DFT-r2SCAN run on tau-Ta2Ni21B6, (3 1 1) face, no spin finished: work function = 4.91 eV
DFT-r2SCAN run on Na2PtAl2 (R-3m, No. 166), (0001) face finished: work function = 2.47 eV
DFT-PBEsol run on Pt2Zn (Pmma, No. 51), (1 0 1) face finished: work function = 5.24 eV
DFT-r2SCAN run on Ca2Rh3Si (R-3m, No. 166), (10-11) face finished: work function = 2.59 eV
DFT-PBEsol run on Ce2MnN3 (Immm, No. 71), (1 0 1) face finished: work function = 2.25 eV
DFT-r2SCAN run on LaCoGa (P4/nmm, No. 129), (0 0 1) face finished: work function = 2.24 eV
DFT-r2SCAN run on Sr4Sn2RuO10 (P2_1/c, No. 14), (1 0 0) face finished: work function = 2.36 eV
DFT-r2SCAN run on Au2AsP2 (C2/m, No. 12), (0 4 1) face finished: work function = 5.33 eV